Calculated properties

Ga$_5$AlP$_4$As$_2$ in P3m1, Zn replacing Ga (site 3 of 5), site fraction 1/15
functional: PET-MAD-S 1.6 (machine-learned potential)
substitution energy: 0.27 eV

SbNiO$_3$ in R3, N replacing O (site 2 of 2), site fraction 1/24
functional: DFT-PBE
substitution energy: 3.24 eV

CaIn$_2$Si$_2$ in P2, As replacing Si (5-fold site), site fraction 1/12
functional: DFT-PBEsol
substitution energy: -0.78 eV

In$_2$BPAs$_2$ in I$\bar{4}$m2, Ge replacing B, site fraction 1/5
functional: DFT-PBEsol
remark: doubtful: it includes the strain energy of another functional's geometry
substitution energy: -1.48 eV